Calculated properties

Compound	Symmetry	Case	Theory	Lattice constant a [Å]	Lattice constant c [Å]	Mean distance from the doped site to its 18 nearest neighbours [Å]	Change in volume per atom [%]
NaBC	#194	Sr(Na) defect, 4.17% Sr-doped	DFT-r2SCAN	2.815	8.373	2.763	1.313